Task: estimate the DFT-r2SCAN result for an O atom (bonded to 1 In and 2 Ga; 3.23 Å from the defect) at interstitial H (charge -1; as a hydroxyl; nearest metals In at 2.4 Å, Ga at 2.5 Å, Ga at 2.7 Å, In at 2.8 Å and In at 2.8 Å) in amorphous In-Ga-Zn-O (In:Ga:Zn = 1:4:1) (remark: such values missed their lab check; a learned potential made the glass; metals trap two of the electrons, and in HSE06 such forms are almost never as stable as charge +1; includes a lasting rearrangement of the glass).
Answer: electric quadrupole coupling constant C_Q of the O-17 nucleus 6.71 MHz and η_Q 0.39